## Si-I, substitutional aluminum complexed with an interstitial chromium atom, charge 0, spin 5/2, about C3v symmetry, nucleus: Si with 4 Si at 2.35 to 2.36 Å, 4.56 Å from the atom with the most spin, mean of 3 alike
r²SCAN on HSE06 geometries results
Voronoi atomic spin population ρ: 0.009 electrons

## 4H-SiC, interstitial titanium atom, 4H polytype, charge +1, spin 3/2, about C3v symmetry, nucleus: C with 4 Si at 1.88 to 1.89 Å, 5.0 Å from the atom with the most spin, mean of 3 alike
r²SCAN on HSE06 geometries results
Voronoi atomic spin population ρ: 0.009 electrons